DFT results

crystal; space group; case; theory; ΔE_f [eV atom⁻¹]; measured
PdSnTe; P2₁3; -; r2SCAN; -0.42; -
LiCuZnSiS₄; I4̄; -; HSE06; -0.92; -
Sr₃MgHfSi₃O₁₂; Ia3̄; -; r2SCAN; -3.29; -
SnSe₂; Fdd2; -; r2SCAN+rVV10; -0.36; SnSe2 (P-3m1): formation enthalpy = -125 kJ/mol (298 K)
TiVB₃; I4₁/amd; spin polarisation off; r2SCAN; -1.01; -
Al₄RhF₁₅; R3̄; -; r2SCAN; -3.44; -
Fe₅O₈; C2/m; -; r2SCAN+U; -1.52; -
In₂Ga₄S₉; P4̄n2; -; r2SCAN+rVV10; -0.73; -
Cr3Si-type Ti₃Pt; -; -; r2SCAN; -0.69; -
ZnAs2O4; P21/c; -; r2SCAN; -1.40; -
MnFeSi₂Te₂; C2/m; -; r2SCAN; -0.10; -
KTi5As6; R-3m; -; r2SCAN; -0.94; -
ZnTa3Te6; P6322; -; r2SCAN; -0.32; -
AgAlS₂; R3̄m; -; r2SCAN+rVV10; -0.85; -
MoO2; Pnma; -; r2SCAN; -2.10; MoO2 (P21/c): formation enthalpy = -583.7 kJ/mol (298 K, nonstoichiometric compound)
ZnMnO2; R-3m; -; r2SCAN+U; -1.78; -